Calculated properties

polar orthorhombic (Pca21) HfO2 with Gd on 6.25% of the cation sites and compensating vacancies on 1.56% of the O sites ((111) film at +1% biaxial strain, one quasi-random Hf30Gd2O63 cell, single domain, axis 1 the long one and 3 along the polarization as counted from fluorite) was studied in r²SCAN+rVV10 (remark: not checked against measurements), where its elastic constant C44 equals 88 GPa, its elastic constant C55 equals 77 GPa and its elastic constant C66 equals 116 GPa. Within DFT-LDA, HfO2 in the polar orthorhombic Pca2_1 structure with Al replacing 12.5% and Si replacing 6.25% of the cations, charge-balanced by vacancies on 3.12% of the O sites (stress-free, one quasi-random Hf26Al4Si2O62 cell, single domain, axis 1 the long one and 3 along the polarization as counted from fluorite) (remark: not checked against measurements) is found to have an elastic constant C44 of 64 GPa, an elastic constant C55 of 51 GPa and an elastic constant C66 of 88 GPa. Within DFT-LDA, polar orthorhombic (Pca21) Hf0.25Zr0.75O2 (stress-free, one quasi-random Zr24Hf8O64 cell, single domain, axis 1 the long one and 3 along the polarization as counted from fluorite) (remark: not checked against measurements) is found to have an elastic constant C44 of 89 GPa, an elastic constant C55 of 96 GPa and an elastic constant C66 of 135 GPa. Within r2SCAN meta-GGA, polar o-HfO2 with 6.25% of the cations replaced by Ti ((111) film at +1% biaxial strain, one quasi-random Hf30Ti2O64 cell, single domain, axis 1 the long one and 3 along the polarization as counted from fluorite) (remark: not checked against measurements) is found to have an elastic constant C44 of 89 GPa, an elastic constant C55 of 68 GPa and an elastic constant C66 of 120 GPa. Within r²SCAN+rVV10, ZrO2:(La,Ta) in the polar Pca2₁ phase, on 6.25% and 6.25% of cation sites respectively ((001) film at 0% biaxial strain, one quasi-random Zr28La2Ta2O64 cell, single domain, axis 1 the long one and 3 along the polarization as counted from fluorite) (remark: not checked against measurements) is found to have an elastic constant C44 of 83 GPa, an elastic constant C55 of 80 GPa and an elastic constant C66 of 116 GPa. Within r2SCAN meta-GGA, polar orthorhombic (Pca21) Hf0.5Zr0.5O2 with Tm on 18.8% of the cation sites and compensating vacancies on 4.69% of the O sites (stress-free, one quasi-random Hf13Zr13Tm6O61 cell, single domain, axis 1 the long one and 3 along the polarization as counted from fluorite) (remark: not checked against measurements; the polar phase is strongly distorted) is found to have an elastic constant C44 of 70 GPa, an elastic constant C55 of 60 GPa and an elastic constant C66 of 85 GPa. Within DFT (PBEsol), polar orthorhombic (Pca21) ZrO2 with Sc on 6.25% of the cation sites and Ta on 6.25% of the cation sites (stress-free, one quasi-random Zr28Sc2Ta2O64 cell, single domain, axis 1 the long one and 3 along the polarization as counted from fluorite) (remark: not checked against measurements) is found to have an elastic constant C44 of 81 GPa, an elastic constant C55 of 83 GPa and an elastic constant C66 of 119 GPa. Within HSE06 hybrid DFT, Pca2_1 ZrO2:La with 6.25% La on the cation sublattice and 1.56% compensating plus 3.12% uncompensated V_O on the O sublattice (stress-free, one quasi-random Zr30La2O61 cell, single domain, axis 1 the long one and 3 along the polarization as counted from fluorite) (remark: not checked against measurements) is found to have an elastic constant C44 of 83 GPa, an elastic constant C55 of 69 GPa and an elastic constant C66 of 102 GPa. polar o-ZrO2 with 12.5% of the cations replaced by Ti ((111) film at -2% biaxial strain, one quasi-random Zr28Ti4O64 cell, single domain, axis 1 the long one and 3 along the polarization as counted from fluorite) was studied in DFT-LDA (remark: not checked against measurements), where its elastic constant C44 equals 85 GPa, its elastic constant C55 equals 98 GPa and its elastic constant C66 equals 136 GPa. polar o-HfO2 with 25% of the cations replaced by Ce (stress-free, one quasi-random Hf24Ce8O64 cell, single domain, axis 1 the long one and 3 along the polarization as counted from fluorite) was studied in r²SCAN+rVV10 (remark: not checked against measurements), where its elastic constant C44 equals 81 GPa, its elastic constant C55 equals 75 GPa and its elastic constant C66 equals 105 GPa. Within DFT-LDA, polar o-ZrO2 with 6.25% of the cations replaced by Sn (stress-free, one quasi-random Zr30Sn2O64 cell, single domain, axis 1 the long one and 3 along the polarization as counted from fluorite) (remark: not checked against measurements) is found to have an elastic constant C44 of 86 GPa, an elastic constant C55 of 88 GPa and an elastic constant C66 of 128 GPa. Within r2SCAN meta-GGA, Sc-doped polar orthorhombic HfO2 (Pca2₁) with Sc on 18.8% of cation sites and charge-compensating vacancies on 4.69% of O sites (stress-free, one quasi-random Hf26Sc6O61 cell, single domain, axis 1 the long one and 3 along the polarization as counted from fluorite) (remark: not checked against measurements; the polar phase is strongly distorted; a more distorted form of the stress-free polar phase is lower) is found to have an elastic constant C44 of 68 GPa, an elastic constant C55 of 48 GPa and an elastic constant C66 of 87 GPa.